DFT results

| compound | space group | method | LiSrAs–AgSrAs mixing energy (P4/nmm endmembers as reference) [meV per atom] |
|---|---|---|---|
| Li3AgSr4As4 | #121 | DFT (r2SCAN) | -6.428 |